Calculated properties

At the DFT (r2SCAN) level, cubic InSb (indium monoantimonide) [No. 216] (under uniaxial tension along [110], all other stress components relaxed) shows a distance between the In-Sb neighbours that the load stretches most (at 0% tensile strain) of 2.840 Å, a distance between the In-Sb neighbours that the load stretches most (at 1% tensile strain) of 2.848 Å, a distance between the In-Sb neighbours that the load stretches most (at 2.5% tensile strain) of 2.861 Å, a distance between the In-Sb neighbours that the load stretches most (at 5% tensile strain) of 2.883 Å, a distance between the In-Sb neighbours that the load stretches most (at 7.5% tensile strain) of 2.909 Å and a distance between the In-Sb neighbours that the load stretches most (at 10% tensile strain) of 2.935 Å.